{"formula": "Co2Cu", "sg": "I4/mmm", "case": "neutral Cu vacancy, 27-atom cell", "xc": "RPBE", "density of states N(E) averaged over approximately EF ± 0.4 eV [states/eV per atom]": 1.013, "electron spin polarization in an energy window around EF [%]": -66.92, "total magnetization of the cell [μ_B]": 29.81, "largest on-site spin moment [μ_B]": 1.690}
{"formula": "strontium calcium copper antimonide (SrCaCu2Sb2)", "sg": "P-3m1", "case": "(11-20) surface, film 4.5 angstroms in thickness", "xc": "DFT (PBE)", "surface energy σ [J/m²]": 0.73}
{"formula": "TiS2", "sg": "P-3m1", "case": "sheet, 1 layer", "xc": "DFT (LDA)", "remark": "doubtful", "density of states N(E) averaged over approximately EF ± 0.2 eV [states/eV per atom]": 0.175}
{"formula": "Pb4SnSe5", "sg": "I4/mmm", "case": "(110) surface, 12.1 Å film", "xc": "DFT (PBEsol)", "computed minimum direct band gap [eV]": 0.633}
{"formula": "Pt2GeSi", "case": "(010) film, about 12 Å thick (on the ordered crystal's own axes)", "xc": "DFT (PBE)", "computed VBM–CBM gap [eV]": 0.00}
{"formula": "Ti2N2O", "sg": "Cmc21", "xc": "MACE-MPA-0 (machine-learned potential)", "arithmetic mean of the Voigt and Reuss shear moduli [GPa]": 25.72, "E_VRH [GPa]": 68.74, "ν (Hill average)": 0.336, "longitudinal sound velocity vl (polycrystalline) [km/s]": 6.154, "speed of sound (shear waves, polycrystal) [km/s]": 3.056, "Debye temperature ΘD from the average sound velocity [K]": 398.3}
{"formula": "AuCuCd2Pb2 intermetallic", "sg": "F222", "case": "(110) surface, film 7.1 angstroms in thickness", "xc": "DFT (PBE)", "surface energy σ [J/m²]": 0.48}
{"formula": "Sb4SeTe5", "sg": "C2/m", "xc": "DFT (LDA)", "unit-cell parameter a [Å]": 19.71, "cell parameter along the b axis [Å]": 4.211, "c lattice constant [Å]": 7.287, "mass density [g/cc]": 6.660, "mean NN distance [Å]": 2.991, "angle β between the conventional lattice vectors a and c [°]": 97.06}